Computed values

At the DFT-r2SCAN level, orthorhombic MoTcP2 (space group Pmn2_1) shows a calculated energy band gap of 0.00 eV.

According to DFT-HSE06, rhombohedral Al(N3)3 (aluminum azide) (space group R-3) has a calculated direct band gap of 5.08 eV.

At the DFT-r2SCAN level, tetragonal ScTi4Mn2 (space group I4/mmm) shows a shear elastic modulus of 40 GPa and an elastic modulus of 104 GPa.

At the r²SCAN+rVV10 level, orthorhombic HfTa2O7 (space group Pnna) shows a magnetic moment of 0.00 μB/atom.

At the DFT-r2SCAN level, monoclinic FePd6Au (space group C2/m) shows a volume of 15.0 A^3/atom.

At the DFT-r2SCAN level, Li2NiSn (space group F-43m) shows a volume of 14.4 A^3/atom.

According to DFT-r2SCAN, trigonal BaSr2O3 (space group P-3m1) has a formation enthalpy of -2.88 eV atom⁻¹.

At the r²SCAN+DMFT at 600 K with a fixed double counting level, Cr3Mn2 (space group I4/mmm) (double counting: fixed, bands: r2scan, kelvin: 600) shows a relative DMFT spectral weight of the magnetic ions at the poorer gap edge (taken as 0 for no gap or a gap set by a wide band) of 0.00 %.

According to r²SCAN+rVV10, MgCdS2 (space group Cmmm) has a volume of 24.8 A^3/atom.

At the r²SCAN+U level, LiMnF4 (space group C2/m) shows a volume of 10.8 A^3/atom.

According to DFT-r2SCAN, triclinic Sr6(O2)7 (space group P-1) has a mass density of 4.24 g/cc, a decomposition energy ΔE_d (compound minus competing phases) of 51 meV atom⁻¹ and an atomization energy per atom of 4.37 eV atom⁻¹.

At the DFT-HSE06 level, SrZrO3 (space group R-3c) shows a calculated direct band gap of 5.37 eV.

At the DFT-r2SCAN level, monoclinic Ir2O3F (space group P2/m) shows a formation enthalpy of -0.91 eV atom⁻¹.

According to r²SCAN+rVV10, trigonal Ga2Te (space group P-3m1) has a mass density of 5.36 g/cc, a decomposition energy ΔE_d (compound minus competing phases) of 127 meV atom⁻¹, an atomization energy per atom of 3.01 eV atom⁻¹ and a density of states at the Fermi energy of 0.25 per eV per atom.

At the HSE06+D3 level, monoclinic Bi2NiHfO6 (space group Pc) shows a magnetic moment of 0.00 μB/atom.

At the AMSET (on r²SCAN's bands) level, orthorhombic CdAlSiAs3 (space group C222_1) (light: lamp, lifetime: 1, gap: HSE06, bands: semilocal) shows an electron mobility μ_n in the solar cell of 1893.5 cm²/(V s) and a μ_p in the cell of 196.8 cm²/(V s).

According to DFT-r2SCAN, monoclinic Th2HfO6 (space group P2/c) has a formation enthalpy of -4.04 eV atom⁻¹.

According to r²SCAN+rVV10, triclinic Sc2SbTe5 (space group P1) has a formation enthalpy of -0.89 eV atom⁻¹.

At the DFT-r2SCAN level, cubic ScFe3C (space group Pm-3m) shows a K_0 of 110 GPa.

At the r²SCAN+rVV10 level, tetragonal Ti2AuZnSb3 (space group P4/mbm) shows a volume of 19.8 A^3/atom.

According to r²SCAN+rVV10, monoclinic FeGeS2 (space group P2_1/m) has a magnetic moment of 0.00 μB/atom.

At the r²SCAN+rVV10 level, tetragonal BaY2S4(001) (space group P-4m2) shows a VBM depth below vacuum of 6.29 eV.

At the r²SCAN+rVV10 level, Cd3SnP2S2 (space group I-42d) shows a mass density of 4.81 g/cc, a decomposition energy ΔE_d (compound minus competing phases) of 1 meV atom⁻¹ and an atomization energy per atom of 3.06 eV atom⁻¹.

At the derived from the RPA on the volume (on r²SCAN's orbitals) level, MnFe6Al3 (space group P21/m) shows a density (RPA) of 6.14 g/cc.

At the DFT-r2SCAN level, hexagonal TlOsO3 (space group P6_3/mmc) shows a calculated direct band gap of 0.91 eV.

According to r²SCAN+rVV10, monoclinic WSbO5 (space group Cc) has a mass density of 7.34 g/cc, a decomposition energy ΔE_d (compound minus competing phases) of 32 meV atom⁻¹ and an atomization energy per atom of 5.61 eV atom⁻¹.

At the classical Monte Carlo in a field (on HSE06's couplings and r²SCAN+U's moments) level, orthorhombic NaMnCrO4 (space group Imma) shows a peak volumetric MCE entropy change (ΔB = 5 T) of 86 mJ/(cm³ K) and a peak magnitude of ΔS_M for μ₀ΔH = 5 T of 20.4 J/(kg K).

According to PET-MAD, harmonic, on a structure that the potential relaxed and DFT didn't, orthorhombic GaS2 (space group Ima2) has a lowest Γ-point optical phonon frequency from a machine-learned potential (negative if imaginary) of 14 cm⁻¹, a highest zone-centre mode wavenumber from an ML force field neglecting LO/TO splitting of 479 cm⁻¹, a minimum phonon frequency over cell-doubling q-points with a machine-learned interatomic potential (negative values denote imaginary frequencies) of -11 cm⁻¹ and a maximum phonon frequency (machine-learning potential) of 479 cm⁻¹.

At the DFT-r2SCAN level, tetragonal LiReO4 (lithium perrhenate) (space group P4_2/mnm) shows a mass density of 2.75 g/cc, a decomposition energy ΔE_d (compound minus competing phases) of 22 meV atom⁻¹ and an atomization energy per atom of 5.39 eV atom⁻¹. In experiments on LiReO4 (phase not stated), the density is 4.61 g/cm³.

At the DFT-r2SCAN level, Bi2MnFeO6 (space group P1) shows an energy of the lowest non-altermagnetic order relative to the lowest altermagnetic order of -39.1 meV per magnetic atom.

At the r²SCAN+rVV10 level, orthorhombic MgVSe2 (space group Pmma) shows a formation enthalpy of -1.25 eV atom⁻¹.

According to r²SCAN+rVV10, triclinic GaAl2MoTe6 (space group P1) has a volume of 30.0 A^3/atom.